Calculated properties

## CsCl-type AgMg, (001) biaxial strain, ε = +1.5%
DFT-LDA results
remark: doubtful: the k-mesh, or the interpolation on it, may be too coarse
mean in-plane stress, positive in tension: 1.294 GPa

## wurtzite GaN [P63mc], +0.8% biaxial strain in the (11-20) plane
DFT (PBEsol) results
remark: doubtful
mean in-plane stress, positive in tension: 2.821 GPa